Simulation summary

PBEsol predicts that Cu4ZrSnO6 in Cm (remark: doubtful: the gap is so narrow that the bands may be crossed or inverted) has a theoretical VBM–CBM gap of 0.07 eV.
MS-B86bl predicts that OSe$_5$Si$_4$ in C2/m has a density of states N(E) averaged over approximately E$_F$ ± 0.2 eV of 0.311 states/eV per atom.
r²SCAN+D3(BJ) gives HfNbPtS$_6$ in P3m1 ((0001) biaxial strain, ε = -3%) a mean atomic volume of 19.4 Å^3/atom.
PBEsol gives MnNi$_3$Pt$_2$ in Pmmm an E$_{form}$ of -0.09 eV/atom.
PBEsol gives RhRu6 in R-3m a single-crystal elastic constant C33 of 680.4 GPa, a single-crystal elastic constant C44 of 180.9 GPa, a Poisson's ratio (Hill) of 0.246, a longitudinal sound speed in the polycrystalline material of 6.963 km/s, a S-wave velocity of the polycrystalline material of 4.041 km/s and a Debye temperature from elastic constants of 562.2 K.
PBEsol+DMFT predicts that BTi in I4$_1$/amd has a maximum PM-phase persistent d-shell moment of 0.098 μB, a maximum equal-time d-shell moment of 1.576 μB and a quasiparticle mass enhancement 1/Z of 1.147.
HSE06+BSE gives GaSCl in Amm2 (+0.75% biaxial strain in the (001) plane) a binding energy of the lowest Q = 0 exciton of 0.924 eV, a lowest dipole-allowed exciton energy of 3.518 eV and a refractive index n at 589 nm with electron-hole interaction of 2.149.
HSE06 predicts that Ca$_3$NaO$_9$Ta$_2$ in P-3m1 has a density of states N(E) averaged over approximately E$_F$ ± 0.4 eV of 0.392 states/eV per atom.
r2SCAN predicts that Bi$_2$CaO$_6$Ti in R3 (at 16 gigapascals) has an electron effective mass m* of 1.13 mₑ.
LDA gives AuPdSn$_2$ in P-3m1 (at 2 gigapascals) a density of states N(E) averaged over approximately E$_F$ ± 0.2 eV of 0.330 states/eV per atom and an average v$_F$ of 9.827 10⁵ m/s.
PBEsol predicts that CCdCr$_2$ in Cm (ferromagnetic alignment) has a unit-cell parameter a of 4.966 Å, a b of 2.868 Å, a lattice parameter c of 6.914 Å, a ρ of 7.935 g cm⁻³ and a mean nearest-neighbour (NN) spacing of 2.172 Å.
PBEsol gives BiMoTi$_2$Zr$_4$ in Amm2 an E$_{form}$ of -0.06 eV/atom.